Computed values

When CaPt4Ga2 [P42/mnm] is calculated with r2SCAN, the Fermi-level density of states is 0.37 per eV per atom.